BiFeO<sub>3</sub> (bismuth ferrite) (C2/c, No. 15) by r2SCAN+U => rms displacement along one axis at 0 K (Bi) 0.033 Å, rms displacement along one axis at 0 K (Fe) 0.039 Å, rms displacement along one axis at 0 K (O) 0.060 Å
Ga-1212 (Sr<sub>2</sub>YCu<sub>2</sub>GaO<sub>7</sub>) by r2SCAN and HSE06 => electronic permittivity 4.12, ionic permittivity 9.62, refractive index 2.03, birefringence 0.144, reflectance below the gap 0.116, electronic polarisability 20.4 Å³ per formula unit
KSnAs (P6<sub>3</sub>mc, No. 186) by r2SCAN+rVV10 and r2SCAN => electron Frohlich coupling 0.223, electron polaron binding 4.7 meV, electron polaron mass 0.11 m_e, hole Frohlich coupling 0.457, hole polaron binding 9.8 meV, hole polaron mass 0.44 m_e
Fe<sub>3</sub>Ge (Pm-3m, No. 221), evaluated at temperature T = 300 K by DFT (r2SCAN) (remark: metallic, and in good metals electrons carry most of the heat; the lattice part leaves out scattering by electrons, so may be too high) => electronic thermal conductivity by Wiedemann Franz at 300 K (PBEsol) 31 W/(m K), lattice thermal conductivity 14 W/(m K), isotopically pure lattice thermal conductivity 14 W/(m K), lattice thermal conductivity in 100 nm grains 12 W/(m K), lattice thermal diffusivity 4.5 mm²/s, isochoric heat capacity 3.11 MJ/(m³ K), heat capacity weighted anharmonic linewidth percent of frequency 0.94